MgMnHfS₄ (Imma) was studied in r²SCAN, where its SOC-corrected cohesive energy equals 4.77 eV/atom.